GGA-PBEsol gives host-atom diffusion along the Σ9 (114)[1-10] symmetric tilt CSL boundary in Au (fcc) (remark: the same calculation in r2SCAN missed its lab check) a migration barrier of the Au vacancy (along [1-10]) of 0.24 eV, a migration barrier of the Au vacancy (along [22-1]) of 0.51 eV and a migration barrier of the Au self-interstitial (along [1-10]) of 0.04 eV.